Calculated properties

Formula	Symmetry	Case	Theory	Surface energy [J/m²]
Zr₃Pt₄	R3̄, #148	(145̄0) facet, Pt-terminated, with Zr beneath	DFT (r2SCAN)	1.6
Eu2AuGe3	Fmmm	(111) surface, ending in 2 Ge over 2 Eu	DFT (r2SCAN)	0.8
LiNbO3-type ZnTiO₃	-	(112̄0) facet, terminated by 2 O, with O beneath	DFT (r2SCAN)	1.4
BaSr₂O₃	P3̄m1, #164	(101̄0) facet, terminated by half a layer of BaO, with SrO beneath	DFT (r2SCAN)	1.0
CsLuCdTe₃	Cmcm, #63	(011) facet, Cd-terminated, with Te beneath	r²SCAN+rVV10	0.4
Y₂MgHfO₆	P2₁/c, #14	(101̄) facet, terminated by 2 O, with O beneath	DFT (r2SCAN)	1.6
Co2FeGa	Fm-3m	(111) surface, ending in half a plane of Ga over Co	DFT (r2SCAN)	2.6
BiTeS	C2/m, #12	(201̄) facet, S-terminated, with Te beneath	r²SCAN+rVV10	0.3
litharge (PbO)	-	(103) facet, Pb-terminated, with O beneath	r²SCAN+rVV10	0.4
V₂C	Pbcn, #60	(001) facet, V-terminated, with C beneath	DFT (r2SCAN)	3.3
SrSnSiO₅	C2/c, #15	(100) facet, O-terminated, with O and SrSnSiO beneath	DFT (r2SCAN)	0.7
Y₆As₃PSe₂	C2/m, #12	(100) facet, Y₂AsSe-terminated, with Y₂AsP beneath	DFT (r2SCAN)	0.6